Simulation summary

formula, symmetry, system, functional, remark, highest zone-center phonon frequency [cm⁻¹]
Pb5SnPt6, "R32, #155", -1.5% (0001) biaxial strain, PET-MAD-S 1.6 (machine-learned potential), without LO-TO splitting, 165
SrRu2S4O2, C2, +1% biaxial strain in the (001) plane, r2SCAN, without LO-TO splitting, 539
Ga4AlP4As, I-4m2, -, PET-OMAD-S (machine-learned potential), without LO-TO splitting, 443
LaAg2Al2, I4/mmm, +2% uniaxial strain along [110], HSE06, without LO-TO splitting, 339